Cr3 Mn4 (I4/mmm), (001) surface plane, 9.7 Å film; r2SCAN; specific surface energy: 3.59 J m⁻²
Cr1 Mn3 V4 (P4/mmm); optB88-vdW (remark: doubtful: the average over energy may be far from the value at the Fermi level itself, and can even change the other way); electronic DOS in a window of about ±0.4 eV centered on the Fermi energy: 0.610 states/eV per atom
Cu1 In4 Ir1 (P4/mmm), V_Cu×, 24-atom cell, from the pure elements; SOGGA (remark: doubtful: it includes the strain energy of another functional's geometry); energy of formation: 0.42 eV
FeNi5P (P4/mmm), Co substituting for Fe, 1 in 4; r2SCAN; cell length a: 3.554 Å; c: 6.191 Å; average distance from the dopant site to its 12 nearest neighbors: 2.509 Å; volume change per atom: -0.288 %
Mo1 Pt4 Rh4 (I4/mmm), (100) surface plane, 8.2 Å film; r2SCAN; theoretical bandgap: 0.00 eV
Ir2 Lu5 (C2/c), (110) surface plane, 11.6 Å film; r2SCAN+SOC; theoretical bandgap: 0.00 eV
Ag1 Ba1 Se3 Y1 (Cmcm), (110) surface plane, 8.1 Å film; HSE12s; CBM depth below vacuum: 2.60 eV
Al1 Au1 C2 V4 (P6̄m2), (112̄0) surface plane, 7.2 Å film; r2SCAN; E_vac − EF: 4.04 eV
Li3 Nb1 O4 (I4/mmm), (100) surface plane, 8.2 Å film; HSE06; theoretical smallest valence-to-conduction band gap at the same k-point: 4.608 eV
Fe2 Pd1 Ti3, (110) thin film, about 8 Å thick (on the ordered crystal's own axes); PBEsol; electronic DOS in a window of about ±0.2 eV centered on the Fermi energy: 0.816 states/eV per atom
Pb3 Se3 Sn1 Te1 (Amm2), V_Pb× (next to 5 Se and 1 Te), 32-atom cell; HSE06; theoretical largest gap near EF: 0.433 eV; theoretical energy of the lowest unoccupied state relative to the highest occupied state: 0.000 eV
Au1 Ba1 S3 Sc1 (P2₁/m); PBEsol; volume per atom: 22.2 Å3/atom